C4H10N2O4 (Pccn, No. 56) (-2% equibiaxial strain in (010)) was studied in HISS, where its calculated Eg^dir equals 7.975 eV.

Within HISS, Hf5Mn4Ru (P4/mmm, No. 123) (remark: doubtful: it relaxed to a cell whose proportions differ from the given one's by over 8%) is found to have an average DOS within approximately ±0.2 eV of the Fermi level of 0.281 states/eV per atom, a spin polarisation of the electronic states near the Fermi level of 7.64 % and a largest atomic spin magnetic moment of 4.541 μ_B.

Y6N5F (C2/m, No. 12) (+2% equibiaxial strain in (001)) was studied in DFT-r2SCAN, where its average volume per atom equals 15.1 Å³ per atom.

Within N12, MoMnCo6 (P-6m2, No. 187) (remark: doubtful: it includes the strain energy of another functional's geometry) is found to have a ΔEf of 0.03 eV per atom.

BaMg2Au2 (I4/mmm, No. 139) (ε_[001] = -0.75%, uniaxial) was studied in DFT-PBEsol, where its average volume per atom equals 24.4 Å³ per atom.

Fe2Co7Pt3 (Cm, No. 8) (in the unit cell of Fe2Co7Ni3) was studied in HSE12s, where its magnetization M equals 1.79 μ_B/atom.

InBNP (C2/m, No. 12) was studied in r2SCAN+rVV10, where its me* equals 0.49 mₑ.

Sc4ZnAuAg6 (I4mm, No. 107) was studied in r2SCAN+rVV10+SOC, where its ΔEf equals -0.39 eV per atom.

ordered CuBS1.5Se0.5 (P1, No. 1) was studied in DFT-HSE06, where its average volume per atom equals 14.8 Å³ per atom.

Within HSE06+D3, Xe (Im-3m) (+2.4% shear strain between [001] and [110]) is found to have a mean nearest-neighbour (NN) spacing of 4.508 angstrom.

ordered ZnS0.5Se0.25Te0.25 (P3m1, No. 156) (ε_[0001] = -2%, uniaxial) was studied in Stillinger-Weber (force field), where its ΔE vs. the undeformed cell equals 2.947 meV atom⁻¹ and its uniaxial normal stress (compression negative) equals -2.050 GPa.

Within PET-MAD-S 1.6 (machine-learned potential), Cs2TaBr6 (Fm-3m, No. 225) is found to have an average volume per atom of 34.9 Å³ per atom.

Within r2SCAN+rVV10, C6H4N2Se (P2_1/c, No. 14) is found to have a me* of 2.57 mₑ.

ZrHfSi (I4/mmm, No. 139) was studied in DFT-PBEsol, where its calculated electronic band gap equals 0.00 eV.

HgZn5Se2Te4 (P3m1) was studied in MVS, where its me* equals 0.20 mₑ.

Nb2Co3Zn2 (R-3m, No. 166) (ferromagnetic) was studied in r2SCAN-L, where its average DOS within approximately ±0.4 eV of the Fermi level equals 0.533 states/eV per atom, its spin polarisation of the electronic states near the Fermi level equals 9.26 % and its largest atomic spin magnetic moment equals 1.221 μ_B.

Within DFT-r2SCAN, CaZrSeO6 (P312) (+0.8% biaxial strain in the (11-20) plane) is found to have a me* of 0.58 mₑ.

YS2 (P4_2/mnm, No. 136) was studied in TASK, where its optical reflectivity at a wavelength of 589 nm equals 6.186 %, its refractive index n (λ = 589 nm) equals 0.922, its imaginary part of the refractive index at 589 nm equals 0.487, its refractive index n (λ = 193 nm) equals 1.820 and its imaginary part of the refractive index at 193 nm equals 1.079.

Within DFT (LDA), YTiBr6 (Fm-3m, No. 225) is found to have an average volume per atom of 35.4 Å³ per atom.

Within PET-MAD-S 1.6 (machine-learned potential), ordered Cd0.6Hg0.4S0.2Se0.8 (R3m, No. 160) (ε_[0001] = +1%, uniaxial) is found to have a ΔE vs. the undeformed cell of 0.460 meV atom⁻¹ and a uniaxial normal stress (compression negative) of 0.551 GPa.

Mg3HgSe4 (Pmm2) (on the lattice of Cd3HgSe4) was studied in mBEEF, where its calculated electronic band gap equals 1.64 eV.

Within DFT-HSE06, Ba2CoLiN (P4/mmm) (on the lattice of Ba2CoAgN) (remark: doubtful: the cells may be in different spin or electronic states, so their differences needn't come from the stated change) is found to have an average DOS within approximately ±0.2 eV of the Fermi level of 0.435 states/eV per atom, a single-crystal elastic constant C11 of 94.49 GPa, a single-crystal elastic constant C12 of 17.16 GPa, a single-crystal elastic constant C13 of 6.17 GPa, a single-crystal elastic constant C33 of -48.67 GPa and a single-crystal elastic constant C44 of 6.88 GPa.

Li2HgSiSe3Te (Cc, No. 9) was studied in DFT-PBEsol, where its me* equals 0.11 mₑ.

Ta4FeCu3 (Pmmm, No. 47) was studied in DFT-r2SCAN (remark: doubtful: it includes the strain energy of another functional's geometry), where its ΔEf equals 0.15 eV per atom.